Computed values

hexagonal iron(II) sulfide in P$\bar{6}$m2 by PBEsol+SOC (remark: not the ground state) → N(E) within ~0.2 eV of E$_F$ 0.922 states/eV per atom, maximum site-projected spin moment 2.164 Bohr magnetons, highest atom-resolved orbital moment m$_L$ in absolute value 0.037 Bohr magnetons; vs lab value: FeS (hexagonal): ordered moment 4 μB (for Fe, neutron diffraction)
tetragonal AgCuSn in I4/mmm by WC → N(E) within ~0.2 eV of E$_F$ 0.325 states/eV per atom
hexagonal HfAuGa in P$\bar{6}$2m, same cell size and shape as HfRhGa by OFR2 → N(E) within ~0.2 eV of E$_F$ 0.524 states/eV per atom
SnPbAs2 in R3m, +3.6% shear strain between [11-20] and [1-100] by rMS-RPBEl → N(E) within ~0.2 eV of E$_F$ 0.459 states/eV per atom, mean Fermi velocity ⟨v$_F$⟩ 7.856 10⁵ m/s
tetragonal BaCu$_2$P$_2$ in I4/mmm, +3.6% (100) biaxial strain, out-of-plane dimension fixed by DFT (r2SCAN) → N(E) within ~0.2 eV of E$_F$ 0.529 states/eV per atom, E$_{strained}$ − E$_{unstrained}$ 23.70 meV per atom, average of the two in-plane principal stresses (tension taken as positive) 5.269 GPa
1T-NbSe2 in P-3m1 by LAK → N(E) within ~0.2 eV of E$_F$ 0.593 states/eV per atom, mean Fermi velocity ⟨v$_F$⟩ 4.577 10⁵ m/s
cubic Pt$_7$Pd in Fm$\bar{3}$m, +1.5% equibiaxial strain in (001) by LAK → N(E) within ~0.2 eV of E$_F$ 1.834 states/eV per atom
tetragonal PbSnZnSe$_3$ in I4mm by HSEsol → N(E) within ~0.2 eV of E$_F$ 0.072 states/eV per atom
tetragonal CaFeNiSi$_2$ in I$\bar{4}$m2, -2% equibiaxial strain in (001) by r2SCAN-L → N(E) within ~0.2 eV of E$_F$ 0.416 states/eV per atom, E$_{strained}$ − E$_{unstrained}$ 10.04 meV per atom, average of the two in-plane principal stresses (tension taken as positive) -5.295 GPa
FeSi-type PtAl by hybrid DFT (HSE06) → N(E) within ~0.2 eV of E$_F$ 0.155 states/eV per atom
hcp Fe in P63/mmc, +2.4% shear strain between [11-20] and [1-100] by MN12-SX (remark: doubtful: the differences between the cells may be largely numerical noise or rounding) → N(E) within ~0.2 eV of E$_F$ 0.730 states/eV per atom, mean Fermi velocity ⟨v$_F$⟩ 6.203 10⁵ m/s
Ru3Co2Rh3 in Pmm2 by vdW-DF-cx → N(E) within ~0.2 eV of E$_F$ 1.266 states/eV per atom, spin polarization P close to the Fermi level 1.56 %, maximum site-projected spin moment 1.154 Bohr magnetons